Calculated properties

SCAN+rVV10 gives Sn₂Pt₂S₄TeSe₃ (Cm, No. 8) (remark: doubtful: it includes the strain energy of another functional's geometry) a SnPtS₂Te₂–SnPtS₂Se₂ mixing energy (P2/m endmembers as reference) of 3.102 meV/atom.